gas-phase dissociation InMe2(SiMe3)⁺ → InMe(SiMe3) + CH3⁺; ωB97M-V//ωB97X-D3(BJ) (remark: not checked against measurements); dissociation energy at 0 K 5.16 eV
the gas-phase dissociation OsBr4⁻ → OsBr3 + Br⁻; ωB97M-V//ωB97X-D3(BJ) (remark: not checked against measurements); dissociation energy at 0 K 2.94 eV
removal of one neutral chlorine atom from gaseous SbOCl⁻ to leave SbO⁻; ωB97M-V//ωB97X-D3(BJ) (remark: not checked against measurements); dissociation energy at 0 K 3.85 eV
gas-phase dissociation GaBr3(py)⁻ → GaBr2(py)⁻ (as loosely held pieces) + Br, py: pyridine; ωB97M-V//ωB97X-D3(BJ) (remark: not checked against measurements); dissociation energy at 0 K 2.61 eV
gas-phase dissociation SnCl3(OSiMe3)⁻ → SnCl2(OSiMe3)⁻ + Cl; ωB97M-V//ωB97X-D3(BJ) (remark: not checked against measurements); dissociation energy at 0 K 1.96 eV
gas-phase cleavage of Co(CO)₂(NO)(OH₂)⁺ into Co(CO)₂(NO) and H₂O with charge retention on H₂O; ωB97M-V//ωB97X-D3(BJ) (remark: not checked against measurements; spin-contaminated); dissociation energy at 0 K 6.31 eV
gas-phase dissociation ZrCl3(SMe)⁻ → ZrCl2(SMe)⁻ (rearranged) + Cl; ωB97M-V//ωB97X-D3(BJ) (remark: not checked against measurements; a ground state's spin is unsure); dissociation energy at 0 K 5.23 eV
gas-phase dissociation Zr(vinyl)(OMe)3⁺ → Zr(vinyl)(OMe)2⁺ + OCH3; ωB97M-V//ωB97X-D3(BJ) (remark: not checked against measurements); dissociation energy at 0 K 2.60 eV
the gas-phase dissociation triaz⁺ → (CH3)2CHNN⁺ (as loosely held pieces) + NiPr, parent molecule: the neutral radical of the 1,3-diisopropyltriazenido ligand; ωB97M-V//ωB97X-D3(BJ) (remark: not checked against measurements); dissociation energy at 0 K 1.42 eV
unimolecular decomposition MgBr(NH₂)⁻ → Br⁻ + Mg(NH₂) in vacuum; ωB97M-V//ωB97X-D3(BJ) (remark: not checked against measurements); dissociation energy at 0 K 1.58 eV
gas-phase dissociation ZrF2(NMe2)2⁺ → ZrF(NMe2)2⁺ + F; ωB97M-V//ωB97X-D3(BJ) (remark: not checked against measurements); dissociation energy at 0 K 4.91 eV
gas-phase dissociation IrMeCl2⁺ → IrCl2⁺ + CH3; ωB97M-V//ωB97X-D3(BJ) (remark: not checked against measurements; a ground state's spin is unsure); dissociation energy at 0 K 2.93 eV
gas-phase elimination of atomic hydrogen from SiH(NH₂)⁺ yielding Si(NH₂)⁺; ωB97M-V//ωB97X-D3(BJ) (remark: not checked against measurements); dissociation energy at 0 K 1.39 eV
gas-phase dissociation Al(C5Me5)Me2⁺ → Al(C5Me5)Me⁺ + CH3; ωB97M-V//ωB97X-D3(BJ) (remark: not checked against measurements); dissociation energy at 0 K 0.92 eV
gas-phase dissociation SnCl3(O2CH)⁻ → SnCl2(O2CH)⁻ (rearranged) + Cl; ωB97M-V//ωB97X-D3(BJ) (remark: not checked against measurements); dissociation energy at 0 K 1.93 eV
bond cleavage in isolated Mo(OH)₄⁻ giving Mo(OH)₃⁻ + OH; ωB97M-V//ωB97X-D3(BJ) (remark: not checked against measurements; a ground state's spin is unsure); dissociation energy at 0 K 3.70 eV
the gas-phase dissociation CoI(CO)3⁺ → Co(CO)3 + I⁺; ωB97M-V//ωB97X-D3(BJ) (remark: not checked against measurements; includes a large, rough spin-orbit shift; a ground state's spin is unsure); dissociation energy at 0 K 4.51 eV
the gas-phase dissociation Se(SiMe3)2⁻ → Se(SiMe3)⁻ + SiMe3; ωB97M-V//ωB97X-D3(BJ) (remark: not checked against measurements; the ion is at best metastable); dissociation energy at 0 K 0.47 eV
gas-phase dissociation Ge(NMe2)2⁻ → Ge(NMe2)⁻ + NMe2; ωB97M-V//ωB97X-D3(BJ) (remark: not checked against measurements; a ground state's spin is unsure); dissociation energy at 0 K 2.63 eV
dissociation of gaseous SF₃⁺ into SF₂ and F⁺; ωB97M-V//ωB97X-D3(BJ) (remark: not checked against measurements); dissociation energy at 0 K 11.62 eV
unimolecular decomposition CFBrI₂⁻ → F⁻ + CBrI₂ in vacuum; ωB97M-V//ωB97X-D3(BJ) (remark: not checked against measurements); dissociation energy at 0 K 2.78 eV
gas-phase dissociation PtCp(OH)⁺ → Pt(OH)⁺ + Cp; ωB97M-V//ωB97X-D3(BJ) (remark: not checked against measurements); dissociation energy at 0 K 5.01 eV
dissociation of HfCl(OH)₃⁺ into HfCl(OH)₂⁺ and OH in the gas phase; ωB97M-V//ωB97X-D3(BJ) (remark: not checked against measurements); dissociation energy at 0 K 1.95 eV
gas-phase cleavage of Ru(C₆H₆)₂⁺ into Ru(C₆H₆) and C₆H₆ with charge retention on C₆H₆; ωB97M-V//ωB97X-D3(BJ) (remark: not checked against measurements); dissociation energy at 0 K 5.63 eV